Calculated properties

We ran DFT (PBEsol) on InAlAsP (No. 25) (-3% biaxial strain in (001), no Poisson relaxation) and found that its hole mass (harmonic mean over directions) is 0.206 m_e, its energy relative to the unstrained cell is 23.65 meV/atom and its mean in-plane stress, positive in tension is -5.435 GPa.
When Cs₂AuInCl₆ (No. 31) is calculated with PBE+D3, the hole mass (harmonic mean over directions) is 3.896 m_e.
We ran DFT (PBE) on cubic WO₃ (-2% uniaxial strain parallel to [110]) (remark: doubtful) and found that its hole mass (harmonic mean over directions) is 1.721 m_e.
When vacancy-ordered double perovskite Cs₂TeCl₆ (No. 225) is calculated with GLLB-SC, the hole mass (harmonic mean over directions) is 2.643 m_e.
We ran LAK on KLaZr₂O₆ (No. 121) (-3.6% (001) biaxial strain) and found that its hole mass (harmonic mean over directions) is 1.374 m_e.
When Pb2BiNbO6 (Amm2) is calculated with DFT (PBEsol), the hole mass (harmonic mean over directions) is 0.622 m_e.
When LaYAl₂O₆ (No. 164) is calculated with revPBE, the hole mass (harmonic mean over directions) is 1.711 m_e.
When BiPCr₂O₆ (No. 146) is calculated with rVV10+U (remark: not the ground state), the hole mass (harmonic mean over directions) is 1.933 m_e and the largest spin moment on one atom is 2.945 μB.
We ran LAK on an ultrathin sheet of SnBiSbTe₄ (uniaxial strain of +3% in the sheet plane, transverse to the shortest primitive vector, no Poisson relaxation) and found that its hole mass (harmonic mean over directions) is 0.360 m_e.
When WMo₃Te₈ (No. 25) (-1% uniaxial strain parallel to [001]) is calculated with rev-vdW-DF2 (remark: doubtful), the hole mass (harmonic mean over directions) is 0.663 m_e.
We ran revPBE on cubic SrF₂ (No. 225) (remark: doubtful) and found that its hole mass (harmonic mean over directions) is 2.432 m_e.
When Sn₂Ge₂SeTe₃ (No. 8) is calculated with DFT (PBE) (remark: doubtful: the gap is so narrow that the bands may be inverted), the hole mass (harmonic mean over directions) is 0.313 m_e.
We ran GLLB-SC on AlBN2 (Pmm2) (at 2 GPa) (remark: doubtful) and found that its hole mass (harmonic mean over directions) is 1.163 m_e.
When SrSc2HfO6 (Imm2) is calculated with optB88-vdW, the hole mass (harmonic mean over directions) is 1.212 m_e.
We ran DFT (PBE) on Li₂TaNbO₆ (No. 5) (remark: doubtful) and found that its hole mass (harmonic mean over directions) is 1.432 m_e.
When GaAl₂N₃ (No. 8) (+1% biaxial strain in (001), no Poisson relaxation) is calculated with DFT (PBE), the hole mass (harmonic mean over directions) is 0.612 m_e, the energy relative to the unstrained cell is 2.883 meV/atom and the mean in-plane stress, positive in tension is 4.281 GPa.
When GaAl₂B₂N₅ (No. 8) (-1% uniaxial strain parallel to [001]) is calculated with DFT-LDA (remark: doubtful), the hole mass (harmonic mean over directions) is 0.847 m_e.
When SnSiO4 (Cmmm) (on the lattice of GeSiO4) is calculated with GLLB-SC, the hole mass (harmonic mean over directions) is 1.466 m_e.
When Sr3MgPtO6 (R-3c) (+1.6% uniaxial strain along [1-100]) is calculated with mBJ (remark: doubtful: the differences between the cells may be largely numerical noise or rounding), the hole mass (harmonic mean over directions) is 2.342 m_e.
We ran mBJ on Ca₂ZrTiO₆ (No. 123) (remark: doubtful) and found that its hole mass (harmonic mean over directions) is 1.732 m_e.
We ran PBEsol+D3(BJ) on InGa₃Se₃S (No. 156) and found that its hole mass (harmonic mean over directions) is 0.178 m_e.
We ran r2SCAN meta-GGA on TlGeBrI₂ (No. 8) and found that its hole mass (harmonic mean over directions) is 0.169 m_e.
We ran rVV10 on PbGeO₂ (No. 129) (remark: doubtful) and found that its hole mass (harmonic mean over directions) is 1.909 m_e.
We ran DFT (PBEsol) on wurtzite CdS (No. 186) and found that its hole mass (harmonic mean over directions) is 0.325 m_e. Experiment gives it a hole mass of 0.8 m_e (density-of-states).